Crystal, Case, Method, Remark, Result
"freestanding Hf0.5Zr0.5O2 membrane with (001) faces and 2 cation layers, derived from the polar oIII polymorph (Pca2_1)", "polar axis c, Hf and Zr in alternate planes, with 2 H2O taken up on each face per 26 Å² cell", one-shot HSE06 on r²SCAN+rVV10 orbitals and geometries, not checked against measurements; it may have no barrier to the lower form; sensitive to the arrangement of H; only metastable; the k-mesh can miss a band edge, "electron affinity (from the bulk band edge, polarization's positive face) 0.52 eV; electron affinity (from the bulk band edge, polarization's negative face) 0.85 eV"
a free-standing (-111) film of 5 cation layers cut from monoclinic (P21/c) ZrO2, with 1 × (O replaced by 2 F) on each face per 44 Å² cell, r²SCAN+rVV10, not checked against measurements; the k-mesh can miss a band edge, "electron affinity (from the bulk band edge, mean of both faces) 3.20 eV"
free-standing (-101) slab of monoclinic (P21/c) HfO2 with 8 cation layers, with 1 × (O added as a peroxide) on each face per 35 Å² cell, HSE06 on r²SCAN+rVV10 geometries, not checked against measurements; the k-mesh can miss a band edge, "electron affinity (from the bulk band edge, mean of both faces) 3.52 eV"
free-standing fluorite-type CeO2 (Fm-3m) nanosheet with (100) faces and 6 cation layers, with 1 H2O taken up on each face per 29 Å² cell, one-shot HSE06 on r²SCAN+rVV10 orbitals and geometries, not checked against measurements; sensitive to the arrangement of H; one-shot gaps come out too wide in this compound; the k-mesh can miss a band edge, electron affinity (mean of both faces) 2.75 eV; calculated band gap (counting any surface states) 4.40 eV
"substrate-free ultrathin film of anatase-type TiO2 (parent space group I41/amd, (112) orientation, 8 cation layers)", bare, one-shot HSE06 on r²SCAN+rVV10 orbitals and geometries, not checked against measurements; one-shot gaps come out too wide in this compound; the k-mesh can miss a band edge, electron affinity (mean of both faces) 4.71 eV; calculated band gap (counting any surface states) 4.15 eV